Simulation summary

orthorhombic ordered Ga0.5Al0.5Sb (Pmn2_1)
functional: HSEsol+SOC
computed band gap: 0.79 eV

monoclinic Cu4AgPd2In3Sn2 (Cm)
functional: r2SCAN meta-GGA
computed band gap: 0.00 eV

orthorhombic Au4CuGa2 (110) surface (Pbam), d_slab = 10.9 Å
functional: r2SCAN+SOC
computed band gap: 0.00 eV

hexagonal ordered Ba0.5Ca0.5As (11-20) surface (P-6m2), d_slab = 9.5 Å
functional: HSE06 hybrid DFT
computed band gap: 0.25 eV